Calculated properties

| Formula | System | Theory | Remark | Result |
|---|---|---|---|---|
| amorphous HfO2 with 6.7 F per nm² | C atom (bonded to H, O and 2 C) of intact adsorbed iPrOH, coverage 0.84 per nm² | r2SCAN on r2SCAN+rVV10 geometries | one small patch, and a learned potential made the glass; the surface is metastable, as it has a lower form; a bond of the surface opens | net Bader charge of the carbon atom in the ground state 0.50 e; Bader charge of C with the core hole (hole charge included) -0.58 e; number of electrons gained by the adsorbate on core-hole formation from Bader analysis, which overestimates the charge transfer 0.10 |
| diamond (carbon) | In substitutional (InC), charge 0, spin 1/2, about C3v symmetry, nucleus: C with 4 C at 1.52 to 1.55 Å, 5.41 Å from the atom with the most spin, mean of 3 alike | DD-PBE0 on HSE06 geometries | - | A_iso(¹³C) 5.22 MHz; b(¹³C) (where A∥ = a + 2b) 1.27 MHz; spin density integrated over the atom's Voronoi cell 0.008 electrons |
| bare GaAs(110) | O atom (bonded to O, and to As of the surface) of intact adsorbed O2, coverage 0.74 per nm² | r2SCAN on r2SCAN+rVV10 geometries | a bond of the surface opens | net Bader charge of the oxygen atom in the ground state -0.58 e |
| gaseous HfCp2Br | name: bromobis(cyclopentadienyl)hafnium | binary-encounter-Bethe (BEB) theory on G0W0 levels//ωB97X-D3(BJ) | not checked against measurements | k_ion (Maxwellian electrons, kBT = 2 eV) 2.5e-15 m³/s; k_ion (Maxwellian electrons, kBT = 3 eV) 1.3e-14 m³/s; k_ion (Maxwellian electrons, kBT = 5 eV) 6.5e-14 m³/s; k_ion (Maxwellian electrons, kBT = 10 eV) 2.8e-13 m³/s |